A C atom (bonded to 3 H and C; one of 12 alike) of intact adsorbed Hf(OtBu)4 on surface-hydroxylated m-HfO2(-111) (2.3 OH_t and 2.3 OH_br per nm²) (coverage 0.57 per nm²) was studied in PBEsol ΔSCF on r²SCAN+rVV10 geometries (remark: not checked against measurements), where its core-level C 1s binding-energy shift (relative to C bonded to 3 H and C in gaseous Hf(OtBu)4) equals -0.63 eV.

Within rev-vdW-DF2, the band of the Si-O stretch of OH bonded to Si (mixed with the Si-O stretch of O bonded to Ru and Si; the higher in wavenumber of 2 such; one mode per cell) at the reacting site after the step O-H* + O-Ru(EtCp)* → (O)2Ru* + EtCpH (earlier: Ru(EtCp)(dmpd) binds at O-H and loses dmpd as Hdmpd; dmpd = 2,4-dimethylpentadienyl) on amorphous SiO2 with 4.1 OH per nm² (1.5 nm² cell) (remark: not checked against measurements; one small patch, and a learned potential made the glass; the product may have lower forms) is found to have an out-of-plane IR intensity per cell of 1.9 km/mol.